Computed values

- Ti2MoPtSi4 (titanium molybdenum platinum silicide) in Pm, No. 6: DFT-PBE density of states within about 0.2 eV of the Fermi level 0.461 states/eV per atom
- HfMoS4 (hafnium molybdenum sulfide) in Pm, No. 6, (001) in-plane biaxial strain of -1%: DFT-PBE density of states within about 0.2 eV of the Fermi level 0.518 states/eV per atom